First-principles data

A Zn atom (neighbours O at 1.98, 2.12, 2.14 and 2.20 Å; H at 1.64 Å; nearest metal Zn at 2.69 Å; 1.64 Å from the defect) at an O vacancy holding one H (charge -1; as H on metal; the missing O was bonded to 1 In, 1 Ga and 2 Zn; nearest metals Zn at 1.9 Å, Zn at 2.1 Å, In at 2.7 Å, Ga at 2.7 Å and Zn at 3.1 Å) in amorphous-phase InGaZnO4 was studied in r2SCAN (remark: not checked against measurements; a learned potential made the glass; metals trap two of the electrons, and in HSE06 such forms are almost never as stable as charge +1; without the cell's charged background, about 0.2 eV higher per unit of positive charge; with the core hole its sign may differ), where its initial-state Zn 1s core-level shift (CLS) from the mean Zn binding energy in the defect-free film equals 0.24 eV and its Zn 1s binding energy shift without final-state effects, relative to the same atom in the absence of the defect equals 0.16 eV. Within r2SCAN+rVV10, the reaction O-H* + Ir(EtCp)(cod) → O-Ir(cod)* + EtCpH (first ligand exchange; cod = 1,5-cyclooctadiene) on α-cristobalite SiO2(101) surface with a single-silanol density of 4.9 nm⁻² (1.63 nm² slab cell) is found to have a d(Ir-O) of the new bond, product of 1.99 Å.